Bi2MgCa (space group P4/nmm) by r2SCAN+rVV10 => ε″ (interband, 0.5 eV) 3.2, ε″ (interband, 0.75 eV) 3.6, ε″ (interband, 1 eV) 2.3, ε″ (interband, 1.25 eV) 2.2, ε″ (interband, 1.5 eV) 2.1, ε″ (interband, 2 eV) 6.4
Co4Ti5Zr (space group P4/mmm) by r2SCAN => bare plasma frequency ωpl 3.49 eV, Fermi-surface rms average of vF 3.13 ×10⁵ m/s, product of resistivity and mean free path 13.8 ×10⁻¹⁶ Ω m², ħω_p,min 2.83 eV, ωp,max 3.77 eV, product of resistivity and electron mean free path along the most favourable axis 12.0 ×10⁻¹⁶ Ω m²
Pt7YCa2P3 (space group I-4m2) by r2SCAN => E_f -1.14 eV atom⁻¹
Al9Mg2La (space group R-3m) by r2SCAN => average net Bader charge per La atom 1.19 e, average net Bader charge per Mg atom 1.52 e, average net Bader charge per Al atom -0.47 e
Au2Cs6HCl3 (space group C2/m) by r2SCAN+rVV10 => E_f -1.26 eV atom⁻¹
SnZnLa2O6 (space group R-3) by r2SCAN shifted to the HSE06 gap => long-wavelength refractive index 2.05, ion-clamped dielectric constant 4.20, 589 nm refractive index 2.09, long-wavelength birefringence 0.077, birefringence (λ = 589 nm) 0.081, Abbe number (νd) 39
CaCs2GeCl6 (space group Fm-3m) by r2SCAN+rVV10 shifted to the HSE06 gap => long-wavelength refractive index 1.82, ion-clamped dielectric constant 3.31, 589 nm refractive index 1.86, Abbe number (νd) 26, lowest photon energy with direct absorption coefficient α_dir ≥ 1 μm⁻¹ 4.71 eV, calculated onset–gap separation (E_onset − E_gap) 0.00 eV
C9H9ClCuN5 (space group P-1) by r2SCAN+rVV10 => mean Cu Bader volume 13.2 Å^3, mean C Bader volume 9.6 Å^3, mean N Bader volume 12.8 Å^3, mean H Bader volume 5.9 Å^3, mean Cl Bader volume 30.8 Å^3
Np3PbRb4O12 (space group Im-3m) by r2SCAN+U => mean Rb Bader volume 23.0 Å^3, mean Pb Bader volume 20.0 Å^3, mean Np Bader volume 14.1 Å^3, mean O Bader volume 14.8 Å^3
Bi2Ca6AsP (space group P21/c) by r2SCAN+SOC => spin-splitting energy ΔE (VB) 0.00 meV, linear spin-splitting coefficient for holes 0.00 eV Å, conduction-electron spin splitting 0.00 meV, conduction-band spin-splitting coefficient α 0.00 eV Å
AuPd4Ti4 (space group I4/mmm) by r2SCAN => interband ε2 averaged over 800–2500 nm 39
HfPtZn2 (space group Cmcm) by r2SCAN => Hf 5d PDOS at EF (states/eV/Hf atom) 1.14, Pt 5d PDOS at EF (states/eV/Pt atom) 0.22, Zn 3d PDOS at EF (states/eV/Zn atom) 0.016
V2MnAg2Te6 (space group C2/m) by HSE06 => calculated band-gap energy 0.00 eV
Li2PbCeBr8 (space group P-1) by r2SCAN+rVV10 => calculated band-gap energy 0.82 eV
Sn4Cu3PdLa2 (space group P-4m2) by r2SCAN => Cu 3d orbital occupancy per atom 9.7, centre of gravity of the occupied Cu 3d states with respect to the Fermi energy -3.31 eV, Sn 5s orbital occupancy per atom 1.4, centre of gravity of the occupied Sn 5s states with respect to the Fermi energy -7.58 eV, Sn 5p orbital occupancy per atom 2.9, centre of gravity of the occupied Sn 5p states with respect to the Fermi energy -2.85 eV
PdCoBa2N (space group P4/mmm) by r2SCAN => ε″ (interband, 3 eV) 9.9, ε″ (interband, 5 eV) 3.8